First-principles data

monoclinic ZnPbS₂ (010) surface (Cm), 3.7 Å thick layer / PBE (remark: doubtful: it includes the strain energy of another functional's geometry) / surface energy γ: 0.10 J/m²
orthorhombic FeNi₃ (100) surface (Pmmn), 4.1 Å thick layer / SevenNet-0 (machine-learned potential) / surface energy γ: 1.87 J/m²
Cu2Sb-type manganese aluminum germanide (001) surface (P4/nmm), 17.5 Å thick layer / LDA (remark: doubtful: it includes the strain energy of another functional's geometry) / surface energy γ: 1.69 J/m²
Hg3SeTe2 (P3m1), (11-20) surface, 9.1 Å film / PBEsol / surface energy γ: 0.15 J/m²
face-centered cubic cobalt (110) surface, 3.7 Å thick layer / PET-OMat-S (machine-learned potential) / surface energy γ: 2.51 J/m²; vs expt.: Co (Fm-3m): mean surface energy = 2.282 J/m² (high temperature, near melting point)
tetragonal aluminum phosphate (AlPO₄) (I4̄), (100) surface, 10.1 Å thick layer / PET-OMAD-S (machine-learned potential) / surface energy γ: 1.04 J/m²
rhombohedral GaAlSbBi (112̄0) surface (R3m), 4.5 Å thick layer / MACE-MPA-0 (machine-learned potential) / surface energy γ: 0.37 J/m²
orthorhombic ordered AlP₀.₄As₀.₄Sb₀.₂ (010) surface (Imm2), 4.0 Å thick layer / LAK (remark: doubtful: it includes the strain energy of another functional's geometry) / surface energy γ: 0.67 J/m²
rhombohedral ordered Mg₀.₂₅Cd₀.₇₅S₀.₅Te₀.₅ (112̄0) surface (R3m), 4.3 Å thick layer / PBE (remark: doubtful: it includes the strain energy of another functional's geometry) / surface energy γ: 0.23 J/m²
galena (PbS) (Fm-3m), (110) surface, 12.5 Å film / PW91 (remark: doubtful: it includes the strain energy of another functional's geometry) / surface energy γ: 0.29 J/m²
δ′-Ti2N (I41/amd), (100) surface, 10.3 Å film / r2SCAN / surface energy γ: 2.04 J/m²
monoclinic CoFe₄ (001) surface (C2/c), 6.6 Å thick layer / PBEsol (remark: doubtful) / surface energy γ: 4.07 J/m²
rocksalt zirconium nitride (001) surface (Fm3̄m), 20.4 Å thick layer / PBE (remark: doubtful: it includes the strain energy of another functional's geometry) / surface energy γ: 1.31 J/m²
ScInN2 (P3m1), (11-20) surface, 3.6 Å film / MACE-MPA-0+D3(BJ) (machine-learned potential) / surface energy γ: 1.54 J/m²
monoclinic ordered RuGe₀.₅Si₀.₅ (001) surface (P2₁), 4.8 Å thick layer / PET-MAD-S 1.6 (machine-learned potential) / surface energy γ: 2.27 J/m²
tetragonal cadmium indium selenide (CdIn₂Se₄) (I4̄2m), (101) surface, 15.9 Å thick layer / PBE / surface energy γ: 0.39 J/m²